{"compound": "amorphous InGaZnO4 (a-InGaZnO4)", "system": "Ga atom (bonded to 4 O; 3.96 Å from the defect) at an O vacancy holding two H (charge 0; as two H on metals; the missing O was bonded to 2 Ga and 1 Zn; nearest metals Ga at 1.9 Å, Zn at 2.1 Å, Ga at 2.5 Å, Ga at 3.1 Å and Zn at 3.4 Å)", "method": "LAK on r2SCAN geometries", "remark": "such values missed their lab check; a learned potential made the glass", "⁷¹Ga quadrupole coupling C_Q (eQV_zz/h) [MHz]": 16.1}